Simulation summary

crystal & method & O2 dissociation barrier [eV] & O2 dissociative adsorption energy [eV] & work function before O2 arrives [eV] \\
\hline
O$_{2}$ on O-precovered Ru(0001) (θ$_{O}$ = 3/8 ML, O away from the pair) & the mean of r2SCAN and BEEF-vdW & 0.00 & -4.03 & 5.73 \\